Compound & System & Functional & Remark & Result \\
\hline
α-cristobalite SiO$_{2}$(101) with a single-silanol surface concentration of 4.9 × 10¹⁴ cm⁻² & reaction Ga-O-H* + Sn(NMe2)4 → Ga-O-Sn(NMe2)3* + HNMe2 (next cycle's ligand exchange; following O-H* + GaMe3 → O-GaMe2* + CH4 and then O-GaMe2* + H2O → O-GaMe(OH)* + CH4 and then O-GaMe(OH)* + H2O → O-Ga(OH)2* + CH4; the grafted Ga is bonded to one O and one OH of the surface), 1.63 nm² cell & transition-state theory on rev-vdW-DF2//r2SCAN+rVV10 & r2SCAN+rVV10 missed its lab check on barriers; a barrierless path may exist; a lower path may exist; the products lie above the transition state; the starting surface has a lower form & decadic logarithm of the unimolecular rate constant (s⁻¹) for reaction of the adsorbed complex at 100 °C 10.0; decadic logarithm of the unimolecular rate constant (s⁻¹) for reaction of the adsorbed complex at 200 °C 10.7; decadic logarithm of the unimolecular rate constant (s⁻¹) for reaction of the adsorbed complex at 300 °C 11.1; decadic logarithm of the unimolecular rate constant (s⁻¹) for reaction of the adsorbed complex at 400 °C 11.4 \\
β-Si$_{3}$N$_{4}$(0001) with 6.0 × 10¹⁴ NH$_{2}$/cm² and 6.0 × 10¹⁴ NH/cm² & etch step (*N)ZrF3 + HF(g) + H2O(g) → *NH + H2O(g) + ZrF4(g) (HF breaking the last Zr-N back bond, with H2O as the proton's relay; once the site has reacted with 2 HF; Zr in place of the reacting Si atom; the site also has a dative bond to *NH2), 1.50 nm² cell & transition-state theory on HSE06-D3(BJ)//r2SCAN+rVV10 with a ωB97M-V cluster correction & r2SCAN+rVV10 missed its lab check on barriers; a higher saddle may lie on the way; the products lie above the transition state & decadic logarithm of the barrier-crossing rate constant in s⁻¹ from the adsorbed state at 25 °C -7.2; decadic logarithm of the barrier-crossing rate constant in s⁻¹ from the adsorbed state at 250 °C 1.2; decadic logarithm of the barrier-crossing rate constant in s⁻¹ from the adsorbed state at 600 °C 5.6 \\
bare monoclinic HfO$_{2}$(-111) & reaction WF6 → WF5* + F* (dissociative adsorption), 1.31 nm² cell & transition-state theory on RPBE//r2SCAN+rVV10 & r2SCAN+rVV10 missed its lab check on barriers & log k (base 10, s⁻¹) referenced to the adsorbed state, T = 100 °C 9.1; log k (base 10, s⁻¹) referenced to the adsorbed state, T = 200 °C 9.9; log k (base 10, s⁻¹) referenced to the adsorbed state, T = 300 °C 10.4; log k (base 10, s⁻¹) referenced to the adsorbed state, T = 400 °C 10.7 \\
(110) surface of diamond covered with hydrogen except at the reaction site & reaction Cl* + H* → HCl(g) (recombinative desorption) at two bonded surface atoms (C-Cl and C-H), 1.07 nm² cell & transition-state theory on r2SCAN+rVV10 & this method missed its lab check on barriers; a higher saddle may lie on the way; the products lie above the transition state; the saddle may be that of another motion & log k (base 10, s⁻¹), 700 °C 5.3; log k (base 10, s⁻¹), 900 °C 7.3; log k (base 10, s⁻¹), 1100 °C 8.7 \\